Computed values

* V<sub>3</sub>Cr<sub>4</sub> (R3m, No. 160), nonmagnetic calculation: r2SCAN meta-GGA bulk modulus B<sub>0</sub> 241 GPa
* Pb<sub>4</sub>GeTe<sub>5</sub>(10-110) surface (R-3m, No. 166): r2SCAN+rVV10 (remark: the crystal distorts in a learned potential) semilocal electron affinity χ = E<sub>vac</sub> − E<sub>C</sub> 3.71 eV, ionization potential (semilocal DFT) 4.55 eV
* CdNi7C32O32 (R3): r2SCAN+rVV10 enthalpy of formation -0.59 eV/atom
* Ca<sub>3</sub>SbBr<sub>3</sub>(110) surface (Pm-3m, No. 221): r2SCAN+rVV10 surface energy γ 0.56 J m-2
* Pt<sub>2</sub>Cu(0001) surface (P-3m1, No. 164): r2SCAN meta-GGA WF 5.67 eV
* RbCO2F (P21/m): HSE06 hybrid DFT theoretical smallest direct band-gap energy E<sub>g</sub>,dir 7.08 eV
* K<sub>2</sub>MoS<sub>4</sub> (Pnma, No. 62): r2SCAN meta-GGA theoretical band-gap energy 1.63 eV
* Ca24Ru5VO36 (P-3): r2SCAN meta-GGA frequency of the lowest-lying optic mode at the zone centre 110 cm^-1
* Zr<sub>48</sub>Be (P-31m, No. 162), nonmagnetic calculation: r2SCAN meta-GGA enthalpy of formation 0.04 eV/atom
* CoPd3 (Pnma): r2SCAN meta-GGA density 11.01 g/cm3, formation energy ΔE<sub>cp</sub> relative to the most competing phases 39 meV atom⁻¹, crystal binding energy relative to isolated atoms 4.24 eV/atom, N(E<sub>F</sub>) 0.61 per eV per atom
* DyAsTe (Pnma, No. 62): optB86b-vdW (remark: 4f moments left out) net spin moment 0.00 μB/atom
* Ca7PdF16 (R-3m): PBE0 theoretical band-gap energy 4.83 eV
* Sc<sub>3</sub>Ni<sub>2</sub>In<sub>4</sub> (P-6, No. 174): BEEF-vdW density 6.60 g/cm3, formation energy ΔE<sub>cp</sub> relative to the most competing phases -7 meV atom⁻¹, N(E<sub>F</sub>) 0.32 per eV per atom
* SnTe3 (P4/mmm): r2SCAN+rVV10 density 6.55 g/cm3, formation energy ΔE<sub>cp</sub> relative to the most competing phases 60 meV atom⁻¹, crystal binding energy relative to isolated atoms 2.83 eV/atom, N(E<sub>F</sub>) 0.44 per eV per atom
* CoNiPt<sub>2</sub> (P4/mmm, No. 123): r2SCAN meta-GGA highest magnetic moment on any atom 2.19 Bohr magnetons, magnetization 0.82 T, abs((N_↑ − N_↓)/(N_↑ + N_↓)) at E<sub>F</sub> 68 %, energy gain of the FM state over the most stable alternative spin configuration 34 meV per magnetic atom
* Gd<sub>2</sub>NiPtO<sub>6</sub> (P2<sub>1</sub>/c, No. 14): r2SCAN meta-GGA density 9.46 g/cm3, formation energy ΔE<sub>cp</sub> relative to the most competing phases 0 meV atom⁻¹, crystal binding energy relative to isolated atoms 5.90 eV/atom
* Cu7Be (P4/mmm), (103) surface: r2SCAN meta-GGA WF 4.75 eV
* Cs2CdTe2 (Ibam): HSE06+D3 theoretical smallest direct band-gap energy E<sub>g</sub>,dir 3.02 eV, theoretical band-gap energy (incl. SOC) 2.75 eV, density 4.92 g/cm3, formation energy ΔE<sub>cp</sub> relative to the most competing phases -33 meV atom⁻¹
* Sr<sub>11</sub>MgV<sub>24</sub>O<sub>72</sub> (Pm, No. 6): r2SCAN meta-GGA average volume per atom 12.4 Å^3/atom
* RuSi15B8P8 (C2), (11-2) surface: r2SCAN meta-GGA (remark: perhaps lowered by a distortion) surface energy γ 1.67 J m-2
* In2S5 (C2/m): HSE06 hybrid DFT theoretical smallest direct band-gap energy E<sub>g</sub>,dir 2.04 eV, theoretical band-gap energy (incl. SOC) 1.79 eV
* Nb2W3Mo4 (P-3m1): r2SCAN meta-GGA enthalpy of formation -0.10 eV/atom
* CePt<sub>2</sub>Be<sub>2</sub>N (I4/mmm, No. 139): DFT (PBEsol) net spin moment 0.16 μB/atom
* Zr<sub>4</sub>AlN<sub>2</sub>(0001) surface (P6<sub>3</sub>/mmc, No. 194): r2SCAN meta-GGA WF 4.27 eV
* Y<sub>2</sub>AsSe(110) surface (P4/mmm, No. 123): r2SCAN meta-GGA WF 2.83 eV
* Ag<sub>2</sub>Al<sub>2</sub>TeS<sub>3</sub> (C2, No. 5): r2SCAN+rVV10 bulk modulus B<sub>0</sub> 63 GPa
* Ce<sub>2</sub>NiRh<sub>3</sub> (R-3m, No. 166): r2SCAN meta-GGA net spin moment 0.24 μB/atom
* TlLaP<sub>2</sub>Se<sub>6</sub> (P2<sub>1</sub>/c, No. 14): r2SCAN meta-GGA net spin moment 0.00 μB/atom
* Y2Rh3Al9 (Cmcm): r2SCAN meta-GGA enthalpy of formation -0.89 eV/atom
* Bi<sub>3</sub>Al<sub>5</sub>O<sub>12</sub> (Ia-3d, No. 230), lead-for-bismuth substitution (Pb<sub>Bi</sub>): r2SCAN, against HSE06's band edges acceptor energy level E<sub>A</sub> measured from the top of the valence band 1.24 eV, deepest defect transition level, from the nearer of the VBM and CBM 1.24 eV
* ordered In<sub>0.75</sub>Ga<sub>0.25</sub>Sb (I-42m, No. 121), start: HSE06: G0W0 from HSE06 with spin-orbit coupling G0W0 class margin 0.20 eV, E<sub>inv</sub> (G0W0, negative for inverted bands) 0.20 eV
* MgCd<sub>2</sub>ZnSe<sub>4</sub>(102) surface (I-42m, No. 121): r2SCAN+rVV10 surface energy γ 0.53 J m-2